Computed values

corundum-type indium(III) sulfide by PBEsol => lowest optical phonon at the zone centre (negative if imaginary) 61.06 cm⁻¹